In the lab, unstrained Ag3AsO4 (P-43n) shows a density of 6.657 g/cm³. We ran r²SCAN on Ag3AsO4 [R3c] (uniaxial strain ∥ [11-20]: -1%) and found that its cell length c is 10.69 Å, its ρ_calc is 6.631 g cm⁻³, its ⟨d_NN⟩ is 1.919 Å, its shortest As–neighbor distance in the first coordination shell is 1.697 Å, its longest As bond length in the first coordination shell is 1.716 Å and its avg. transverse strain ε_T is 0.422 %.